Ge$_{2}$MoSi$_{4}$W$_{2}$ (C2/m, #12)
functional: r2SCAN meta-GGA
cell length a: 12.15 Å
length of lattice vector b: 4.592 Å
c lattice constant: 4.582 Å
theoretical density: 9.534 g/cm³
⟨d$_{NN}$⟩: 2.595 Å
lattice parameter β (conventional cell): 100.7 °

2H-S$_{2}$Sn (P$\bar{3}$m1, #164), two-dimensional crystal, 1 layer
functional: DFT-LDA
remark: doubtful: it includes the strain energy of another functional's geometry
formation energy per atom: -0.49 eV atom⁻¹

alpha-quartz O$_{2}$Si (0001) surface, 16.3 Å film
functional: DFT (PBEsol)
ionization potential (IP): 8.38 eV
observed: O2Si (amorphous): ionisation energy = 9.4 eV

Ba2ScTaO6 (Pmm2), N substituting for O (site 1 of 5), 1 in 24
functional: DFT (PBEsol)
remark: doubtful
total magnetic moment per cell: 0.384 μB
maximum local spin moment: 0.095 μB

CGe$_{3}$Si$_{3}$Sn (Cm, #8)
functional: r2SCAN meta-GGA
N(E) within ~0.4 eV of E$_{F}$: 0.146 states/eV per atom

CdMg2Zn2Te5 (Pm)
functional: PET-OMat-S (machine-learned potential)
formation energy per atom: -0.62 eV atom⁻¹

O$_{6}$PbSrTiZr (Pmm2, #25)
functional: DFT (PBEsol)
computed energy gap: 2.33 eV

FISr (P4/nmm, #129)
functional: PBE+D3(BJ)
frequency of the lowest Γ-point optical mode (negative values denote imaginary frequencies): 61.58 cm⁻¹

NbO$_{5}$Ta (010) surface (P2$_{1}$/m, #11), 9.6 Å film
functional: DFT (PBEsol)
electron affinity (EA): 4.15 eV

Nowotny–Juza LiNZn (110) surface, 8.7 Å film
functional: DFT (PBE)
⟨d$_{NN}$⟩: 2.080 Å
height difference between the highest and lowest nuclei in the film: 7.564 Å
minimum atomic pair distance r$_{min}$: 2.005 Å

LaO$_{3}$Y (010) surface (P2$_{1}$/m, #11), 7.6 Å film
functional: DFT-LDA
remark: doubtful: it includes the strain energy of another functional's geometry
surface formation energy: 1.31 J m⁻²

beta-GaSe (P63/mmc), C substituting for Ga, 1 in 16
functional: r2SCAN+D3(BJ)
remark: doubtful
ΔE$_{sub}$: 5.13 eV

tetragonal iron cobalt telluride (FeCoTe2) (P-4m2, tetragonal)
functional: DFT-LDA
atomic volume: 20.1 A^3/atom

CrSi (P213), (001) surface, 9.2 Å film
functional: DFT (PBE)
remark: doubtful
⟨d$_{NN}$⟩: 2.366 Å
height difference between the highest and lowest nuclei in the film: 7.757 Å
minimum atomic pair distance r$_{min}$: 2.326 Å

Nb$_{3}$S$_{8}$Sn, two-dimensional crystal
functional: DFT (PBEsol)
vacuum work function: 5.43 eV

RhCuAl4 (I422)
functional: DFT (PBEsol)
atomic volume: 14.9 A^3/atom